Calculated properties

r2SCAN on r2SCAN+rVV10 geometries predicts that an O atom (in C3H2CoNO4; bonded to N, and to 2 Ru of the surface) of reacted Co(CO)3(NO) (turned into C3HCoNO4 (with H from the slab, on H and Ru)) on (0001) surface of ruthenium with every fcc hollow occupied by one hydrogen atom (coverage 0.99 per nm²) (remark: other products may be lower) has a Bader charge of O (ground state) of -0.63 e, a Bader charge of O (with the core hole, counting its charge) of -0.46 e and an adsorbate's gain of Bader electrons with the core hole (which overstates the charge transfer) of 0.75.

r2SCAN on r2SCAN+rVV10 geometries gives an O atom (in CO; bonded to C) of the adsorbed product of the step W(CO)5* → W(CO)4* + CO* (earlier: W(CO)6 dissociates at its bond to CO) on uncovered (111) face of rhodium (coverage 1.01 per nm²) (remark: the product may have lower forms) a Bader charge of O (ground state) of -1.07 e, a Bader charge of O (with the core hole, counting its charge) of -0.71 e and an adsorbate's gain of Bader electrons with the core hole (which overstates the charge transfer) of 0.92.

r²SCAN predicts that an O self-interstitial (O_i) in α-Al2O3 (charge 0, atom: O with 4 Al at 1.84 to 2.05 Å, 3.2 Å from the defect) has a Bader charge of O (ground state) of -1.67 e and a change in the Bader charge of O (from the perfect crystal) of 0.00 e.

r2SCAN on r2SCAN+rVV10 geometries gives a surface O atom (bonded to Si, and to Si of the adsorbate; 0.1 Å above the adsorbate-free surface's top heavy atom) beside the adsorbed product of the step O-SiH2(NEt2)* + H → O-SiH(NEt2)* + H2 (earlier: SiH2(NEt2)2 binds at O-H and loses NEt2 as HNEt2) on α-cristobalite SiO2(101) with 4.9 single silanols per nm² (coverage 0.61 per nm²) (remark: the product may have lower forms) a Bader charge of O (ground state) of -1.63 e and a Bader charge of O (with the core hole, counting its charge) of -0.92 e.

r2SCAN on r2SCAN+rVV10 geometries predicts that an O atom (in ClMoO2; bonded to Mo; one of 2 alike) of the adsorbed product of the step Si-H* + MoO2Cl2 → Si-MoO2Cl* + HCl on H-terminated Si(111) (one H per top-layer Si atom) (coverage 0.87 per nm²) (remark: the product may have lower forms; less sure, as electrons probably drifted into a level that the hole pulls down) has a Bader charge of O (with the core hole, counting its charge) of -0.55 e and an adsorbate's gain of Bader electrons with the core hole (which overstates the charge transfer) of 0.64.

r²SCAN gives Si on In's site next to Si on In's site in bixbyite In2O3 (Ia-3) (charge +2, on the In site with 6 O at 2.13 to 2.23 Å) a Bader charge of O (mean over 2 atoms 1.4 Å from the defect's centre) of -1.48 e, a Bader charge of O (one atom 2.4 Å from the defect's centre) of -1.49 e, a Bader charge of O (mean over 3 atoms 2.5 Å from the defect's centre) of -1.49 e, a Bader charge of In (mean over 3 atoms 3.0 Å from the defect's centre) of 1.95 e, a Bader charge of In (one atom 3.1 Å from the defect's centre) of 1.94 e and a Bader charge of O (one atom 3.2 Å from the defect's centre) of -1.26 e.

r²SCAN gives a defect pair of N at an interstitial site and N at an interstitial site (N_i–N_i) in monoclinic HfO2 (charge -2, on the O site with 3 Hf at 2.04 to 2.14 Å) a Bader charge of O (one atom 1.5 Å from the defect's centre) of -1.29 e, a Bader charge of Hf (one atom 1.9 Å from the defect's centre) of 2.58 e, a Bader charge of Hf (one atom 2.0 Å from the defect's centre) of 2.62 e, a Bader charge of Hf (one atom 2.3 Å from the defect's centre) of 2.60 e, a Bader charge of O (one atom 2.6 Å from the defect's centre) of -1.34 e and a Bader charge of O (one atom 2.7 Å from the defect's centre) of -1.25 e.

r²SCAN gives a defect pair of a substitutional F impurity at the O site and a substitutional Al impurity at the Ga site (FO–AlGa) in β-Ga2O3 (C2/m) (charge +1, on the Ga site with 6 O at 1.94 to 2.07 Å and the O site with 3 Ga at 1.84 to 1.94 Å) a Bader charge of O (mean over 3 atoms 2.1 Å from the defect's centre) of -1.39 e, a Bader charge of O (one atom 2.2 Å from the defect's centre) of -1.40 e, a Bader charge of Ga (one atom 2.6 Å from the defect's centre) of 1.99 e, a Bader charge of Ga (one atom 2.7 Å from the defect's centre) of 1.94 e, a Bader charge of O (one atom 2.9 Å from the defect's centre) of -1.40 e and a Bader charge of O (one atom 3.0 Å from the defect's centre) of -1.29 e.

r²SCAN predicts that a defect pair of a vacancy on the O sublattice and a substitutional Al impurity at the Ge site (VO–AlGe) in tetragonal GeO2 (charge -1) (remark: the vacancy's electrons may be shared out unevenly) has a Bader charge of O (mean over 4 atoms 2.0 Å from the defect's centre) of -1.40 e, a Bader charge of Ge (mean over 2 atoms 2.6 Å from the defect's centre) of 1.96 e, a Bader charge of O (one atom 2.8 Å from the defect's centre) of -1.40 e, a Bader charge of Ge (mean over 2 atoms 2.9 Å from the defect's centre) of 2.57 e, a Bader charge of O (one atom 3.0 Å from the defect's centre) of -1.28 e and a Bader charge of O (mean over 4 atoms 3.3 Å from the defect's centre) of -1.28 e.

r²SCAN predicts that an O atom (bonded to 2 Hf at 2.13 to 2.62 Å and 3 Ti at 2.17 to 2.19 Å; 1.3 Å outside the electrode's outer plane that the polarization points away from) in a stack of TiN(111)/Hf0.5Zr0.5O2/TiN(111) heterostructure with an orthorhombic Hf0.5Zr0.5O2 layer (remark: one small model of the interface; the stack's own moments are left out) has a Bader charge of O (ground state) of -1.47 e.

r²SCAN predicts that O trapped at a vacancy of Ta in TaN (P-6m2) (O next to 2 Ta and 4 N) has a Bader charge of O of -1.07 e and a Bader volume of O of 9.4 Å³.

r²SCAN gives interstitial N in HfZrO4 (Pc) (polar orthorhombic phase, Hf and Zr in alternate (001) planes, charge -3, on the O site with 2 Zr at 2.04 to 2.16 Å and 1 Hf at 2.13 Å) (remark: metastable, as the same atoms form a lower defect) a Bader charge of O (one atom 1.2 Å from the defect's centre) of -1.26 e, a Bader charge of Zr (mean over 2 atoms 1.8 Å from the defect's centre) of 2.58 e, a Bader charge of Hf (one atom 2.4 Å from the defect's centre) of 2.59 e, a Bader charge of O (mean over 2 atoms 2.8 Å from the defect's centre) of -1.33 e, a Bader charge of O (one atom 2.9 Å from the defect's centre) of -1.31 e and a Bader charge of O (mean over 2 atoms 3.1 Å from the defect's centre) of -1.32 e.

r²SCAN predicts that a defect pair of a vacancy on the Zn sublattice and a substitutional Al impurity at the Ga site (VZn–AlGa) in InGaZnO4 (P2/m) (Ga and Zn ordered in rows, charge -2, atom: O with 1 Al at 1.76 Å, 1 Ga at 1.83 Å and 1 Zn at 2.14 Å, 1.8 Å from the defect) has a Bader charge of O (ground state) of -1.43 e and a change in the Bader charge of O (from the perfect crystal) of -0.13 e.

r²SCAN gives an added oxygen atom in amorphous MoN (in one cell, at the highest saddle of the easiest endless path, with nearby atoms Mo 1.99, Mo 2.11, Mo 2.12, Mo 2.17 Å away) (remark: a learned potential made the glass) a Bader charge of O of -1.17 e, a rough partial volume of O of 8.6 Å³, a change in the cell's magnetic moment on adding O of 1.05 μB and a largest displacement of a host atom (one of N) of 1.58 Å.

r²SCAN predicts that a single O atom in the iridium vacancy (V_Ir), shifted away from the vacancy centre, in Ir (Fm-3m) (108-site supercell) has a Bader charge of O of -0.79 e, a shortest O-Ir distance of 2.00 Å, a displacement of O off the lattice site of 1.11 Å, a coordination number of O of 3, a relaxation volume of -0.1 Å³ and a lowest principal value of the elastic dipole tensor of -4.1 eV.

r²SCAN predicts that a substitutional F impurity at the O site (FO) in rutile SnO2 (P4_2/mnm) (charge +1, atom: O with 3 Sn at 2.04 to 2.11 Å and 1 F at 2.60 Å, 2.6 Å from the defect) has a Bader charge of O (ground state) of -1.27 e and a change in the Bader charge of O (from the perfect crystal) of 0.02 e.

r2SCAN on r2SCAN+rVV10 geometries predicts that an O atom (in CO; bonded to C) of reacted tricarbonyl(1,3-cyclohexadiene)ruthenium (split into C8H8O2Ru (on Cu) and CO (on Cu)) on uncovered (111) face of copper (coverage 1.14 per nm²) (remark: other products may be lower) has a Bader charge of O (ground state) of -1.10 e, a Bader charge of O (with the core hole, counting its charge) of -0.74 e and an adsorbate's gain of Bader electrons with the core hole (which overstates the charge transfer) of 1.02.

r²SCAN gives an O atom (bonded to 2 Hf at 2.15 to 2.26 Å and 3 W at 2.20 to 2.58 Å; 1.6 Å into the amorphous HfO2 from the electrode's outer plane) in a stack of amorphous HfO2 between W(110) electrodes (remark: one small model of the interface; the stack has a lower, rebuilt form) a Bader charge of O (ground state) of -1.35 e and a gain of electrons on the atom with a core hole (in the bands within about 1 eV of the Fermi level) of -0.01.

r²SCAN predicts that Ge on Zr's site next to interstitial O in monoclinic ZrO2 (P21/c) (charge 0, on the O site with 4 Zr at 2.15 to 2.27 Å) has a Bader charge of O (one atom 1.0 Å from the defect's centre) of -0.70 e, a Bader charge of O (one atom 1.9 Å from the defect's centre) of -0.69 e, a Bader charge of O (mean over 3 atoms 2.2 Å from the defect's centre) of -1.32 e, a Bader charge of O (one atom 2.4 Å from the defect's centre) of -1.32 e, a Bader charge of O (one atom 2.5 Å from the defect's centre) of -1.28 e and a Bader charge of O (one atom 2.8 Å from the defect's centre) of -1.31 e.

r2SCAN on r2SCAN+rVV10 geometries predicts that an O atom (bonded to C) of intact adsorbed CO on clean CoSi2(111) surface with Si–Co–Si trilayer termination (coverage 0.91 per nm²) has a Bader charge of O (ground state) of -1.12 e, a Bader charge of O (with the core hole, counting its charge) of -0.71 e and an adsorbate's gain of Bader electrons with the core hole (which overstates the charge transfer) of 0.91.

r2SCAN on r2SCAN+rVV10 geometries gives an O atom (in C5MoO5; bonded to C, and to 2 Mo of the surface) of the adsorbed product of the step Mo(CO)6 → Mo(CO)5* + CO* on uncovered (110) face of molybdenum (coverage 0.89 per nm²) (remark: the product may have lower forms) a Bader charge of O (ground state) of -1.14 e, a Bader charge of O (with the core hole, counting its charge) of -0.76 e and an adsorbate's gain of Bader electrons with the core hole (which overstates the charge transfer) of 0.82.

r²SCAN predicts that LiNbO3 (R3c) (LiNbO3-type structure) has a Bader charge of O (on the site beside 2 Nb and 2 Li) of -1.25 e, a Bader charge of Li (on the site beside 6 O) of 0.91 e and a Bader charge of Nb (on the site beside 6 O) of 2.85 e.

r²SCAN predicts that the V_Al–O complex in Ti2AlC (P6_3/mmc) (O next to 3 Ti) has a Bader charge of O of -1.25 e and a Bader volume of O of 13.7 Å³.

r²SCAN predicts that an O atom (bonded to 3 Zr at 2.08 to 2.24 Å and 1 La at 2.34 Å; bonded to the added La; 4.6 Å into the monoclinic ZrO2(010) from the electrode's outer plane) at La on Zr's site (2.8 Å into the monoclinic ZrO2(010) from the electrode's outer plane) in a stack of m-ZrO2(010) with TiN(001) top and bottom electrodes and 5.5 additional O atoms per nm² (remark: one small model of the interface; includes a wider rearrangement of the stack) has a Bader charge of O (ground state) of -1.34 e and a gain of electrons on the atom with a core hole (in the bands within about 1 eV of the Fermi level) of 0.00.

r2SCAN on r2SCAN+rVV10 geometries predicts that an O atom (in OH; bonded to H, and to 2 Al and Ni of the surface; one of 2 alike) of reacted H2O2 (split into 2 × OH (on Al and Ni)) on bare NiAl(110) (coverage 1.08 per nm²) (remark: other products may be lower) has a Bader charge of O (ground state) of -1.53 e, a Bader charge of O (with the core hole, counting its charge) of -1.04 e and an adsorbate's gain of Bader electrons with the core hole (which overstates the charge transfer) of 0.42.

r2SCAN on r2SCAN+rVV10 geometries gives an O atom (bonded to 3 Co of the surface; one of 2 alike) of reacted O2 (split into 2 × O (on Co)) on uncovered (0001) face of cobalt (coverage 1.19 per nm²) (remark: other products may be lower) a Bader charge of O (ground state) of -0.96 e, a Bader charge of O (with the core hole, counting its charge) of -0.70 e, a local spin moment of O (ground state) of 0.20 μB, a local spin moment of O (with the core hole) of 0.10 μB and an adsorbate's gain of Bader electrons with the core hole (which overstates the charge transfer) of 0.75.

r²SCAN gives an O atom (bonded to 1 Nb at 1.94 Å and 2 Hf at 2.05 to 2.24 Å; bonded to the added Nb; 4.3 Å into the monoclinic HfO2(010) from the electrode's outer plane) at Nb on Hf's site (2.9 Å into the monoclinic HfO2(010) from the electrode's outer plane) in a stack of monoclinic HfO2(010) between TiN(001) electrodes with 3.7 more O per nm² (remark: one small model of the interface) a Bader charge of O (ground state) of -1.27 e and a gain of electrons on the atom with a core hole (in the bands within about 1 eV of the Fermi level) of 0.01.

r²SCAN predicts that a substitutional Zn impurity at the Ti site (ZnTi) in rutile TiO2 (charge -2, atom: O with 2 Ti at 1.87 to 1.88 Å and 1 Zn at 2.07 Å, 2.1 Å from the defect) has a Bader charge of O (ground state) of -1.15 e and a change in the Bader charge of O (from the perfect crystal) of 0.02 e.